First-principles data

r2SCAN+rVV10 run on P42/nmc-phase ZrO2 whose cation sites are 6.25% V and whose anion sites are 3.12% N, stress-free, Zr30V2O62N2 SQS supercell, one configuration finished: average Bader charge of V = 2.23 e, average Bader charge of Zr = 2.69 e, average Bader charge of O = -1.33 e, average Bader charge of N = -1.36 e